a learned potential, at 300 K with vibrations, on a structure that the potential relaxed and DFT didn't predicts that cubic ordered Cs0.5K0.5MgF3 (Fm-3m) has a vibrationally corrected equilibrium volume at 300 K (machine learning interatomic potential) of 13.82 Å³/atom.
a learned potential, at 300 K with vibrations, on a structure that the potential relaxed and DFT didn't gives monoclinic niobium diphosphide (NbP2) (C2/m) a vibrationally corrected equilibrium volume at 300 K (machine learning interatomic potential) of 15.85 Å³/atom.